At the DFT (PBE) level, SrMgAg (Pnma) shows a magnetization M of 0.00 Bohr magnetons per atom. According to DFT (r2SCAN), Li₂CuN (P6/mmm, #191) has a magnetization M of 0.00 Bohr magnetons per atom. At the DFT (r2SCAN) level, Y₂GaGe₂ (Immm, #71) shows a calculated density of 6.07 g cm⁻³, a cohesive energy per atom of 4.57 eV/atom and a total DOS at the Fermi energy of 0.444 per eV per atom. At the r2SCAN+U level, Ca₂Mo₃O₈ (P6₃mc, #186) shows a heat of formation of -2.37 eV/atom. At the DFT (PBE) level, V3Re5 (Cmmm) shows a heat of formation of -0.21 eV/atom. At the DFT (r2SCAN) level, Zr₂NiP (P2₁/m, #11) shows a heat of formation of -1.08 eV/atom. At the r2SCAN+rVV10 level, Cu₂F₅ (C2/c, #15) shows a calculated density of 4.86 g cm⁻³ and a cohesive energy per atom of 3.57 eV/atom. At the DFT (r2SCAN) level, BaRh₂BiSb (I4mm, #107) shows a calculated density of 8.70 g cm⁻³, a cohesive energy per atom of 4.18 eV/atom and a total DOS at the Fermi energy of 0.74 per eV per atom. At the hybrid DFT (HSE06) level, Rb3Au3Sb2 (R-3m) shows a theoretical min. direct gap of 1.70 eV. According to DFT (r2SCAN), La₄Y₈Pd₂In₃ (I4/mmm, #139) has a magnetization M of 0.00 Bohr magnetons per atom. At the r2SCANh level, LaBS₃ (P2₁, #4) shows a magnetization M of 0.00 Bohr magnetons per atom. At the r2SCANh level, LaInS₃ (Pnma, #62) shows a heat of formation of -1.68 eV/atom.